Calculated properties

bare α-Al2O3(0001), surface Al atom (bonded to 3 O, and to Cl of the adsorbate; 0.4 Å above the adsorbate-free surface's top heavy atom; one of 2 alike) beside intact adsorbed AlMeCl2, coverage 0.73 per nm² | r2SCAN on r2SCAN+rVV10 geometries | net Bader charge of the aluminum atom in the ground state 2.46 e | Bader charge on core-ionised Al, counting the hole's positive charge 2.88 e